Computed values

formula; space group; case; method; result; experimental value
Ba₂GaTaN₄; P4mm; -; MACE-MPA-0+D3(BJ) (machine-learned potential); bulk modulus 112 GPa; -
Cs3TaNb2O9; P4mm; -; PBEsol; "density 5.694 g/cm³; mean distance to the nearest neighbour 2.107 Å; lattice constant a 3.821 Å; lattice constant c 18.17 Å; mean distance from the Cs site to its 12 nearest neighbours 3.309 Å"; -
InVGe2; R3m; -; PBEsol; "lattice constant a 3.351 Å; lattice constant c 22.88 Å; density 6.962 g/cm³; mean distance to the nearest neighbour 2.572 Å"; -
Ge₅C₃; P3m1; -; PBE; "density 5.614 g/cm³; mean distance to the nearest neighbour 2.011 Å; lattice constant a 3.354 Å; mean distance from the C site to its 4 nearest neighbours 1.972 Å"; -
SnCd₃Se₂Te₂; C2/m; -; PET-OMAD-S (machine-learned potential); bulk modulus 53 GPa; -
CoNi3; R-3m; -1.5% uniaxial strain along [0001]; MEAM (force field); "energy relative to the unstrained cell 2.287 meV/atom; uniaxial stress, positive in tension -4.465 GPa"; -
Ba₂ZnS₃; P6̄; -; SevenNet-0 (machine-learned potential); formation energy -1.49 eV per atom; -
cubic perovskite CaHfO₃; Pm3̄m; -; GW (G0W0@LDA); calculated smallest direct gap 5.887 eV; -
HgIn₂Te₄; I4̄; -; PBE; calculated band gap 0.56 eV; band gap 0.86 eV (defect chalcopyrite, 298 K, structure assignment uncertain)
K₂NiO₂; I4/mmm; (001) biaxial strain, ε = -3.6%; HSE03; net magnetic moment 0.40 μB per atom; -
ZrMoSi₂; Pmm2; -; PBE; "density of states within about 0.2 eV of the Fermi level 0.491 states/eV per atom; mean Fermi velocity 5.090 10⁵ m/s"; -
Mg3GeZn2O6; P3m1; on the lattice of Mg3CdZn2O6; HSE03; calculated smallest direct gap 1.950 eV; -